Task: estimate the r2SCAN result for CaAg₁₀Ga₂ (Fmmm).
Answer: absorption cross section per unit volume of a small sphere in water from 400 to 700 nm 22 μm²/μm³ and absorption cross section per unit volume of a small sphere in water from 700 to 1350 nm 2.4 μm²/μm³

Task: estimate the r2SCAN result for ZrAu8 (I4/mmm).
Answer: absorption cross section per unit volume of a small sphere in water from 400 to 700 nm 16 μm²/μm³ and absorption cross section per unit volume of a small sphere in water from 700 to 1350 nm 4.7 μm²/μm³

Q: What does r2SCAN give for Y₂PtCu (P2₁/m)?
A: The absorption cross section per unit volume of a small sphere in water from 400 to 700 nm is 26 μm²/μm³ and the absorption cross section per unit volume of a small sphere in water from 700 to 1350 nm is 5.8 μm²/μm³.

Q: What does r2SCAN give for KNb₄O₆ (P4/mmm)?
A: The absorption cross section per unit volume of a small sphere in water from 400 to 700 nm is 18 μm²/μm³ and the absorption cross section per unit volume of a small sphere in water from 700 to 1350 nm is 7.3 μm²/μm³.

Q: What does r2SCAN give for ordered AgIn₀.₅Ga₀.₅ (R3m)?
A: The absorption cross section per unit volume of a small sphere in water from 400 to 700 nm is 8.4 μm²/μm³ and the absorption cross section per unit volume of a small sphere in water from 700 to 1350 nm is 2.2 μm²/μm³.

Task: estimate the r2SCAN result for Ti₃NbIn₂ (P3̄m1).
Answer: absorption cross section per unit volume of a small sphere in water from 400 to 700 nm 14 μm²/μm³ and absorption cross section per unit volume of a small sphere in water from 700 to 1350 nm 4.1 μm²/μm³

Q: What does r2SCAN give for Cu₂PtGa (P2₁/m)?
A: The absorption cross section per unit volume of a small sphere in water from 400 to 700 nm is 19 μm²/μm³ and the absorption cross section per unit volume of a small sphere in water from 700 to 1350 nm is 4.2 μm²/μm³.

Q: What does r2SCAN give for Zr4Ga3Al (Pmm2)?
A: The absorption cross section per unit volume of a small sphere in water from 400 to 700 nm is 16 μm²/μm³ and the absorption cross section per unit volume of a small sphere in water from 700 to 1350 nm is 7.1 μm²/μm³.